## non-crystalline InGaZnO4, Ga atom (bonded to 4 O; 2.80 Å from the defect) at interstitial H (charge +1; as a hydroxyl; nearest metals Zn at 2.3 Å, In at 2.5 Å, In at 2.6 Å, Ga at 2.8 Å and Zn at 3.0 Å)
HSE06 on r²SCAN geometries results
remark: such values missed their lab check; a learned potential made the glass
quadrupole coupling C_Q of ⁷¹Ga: 12.0 MHz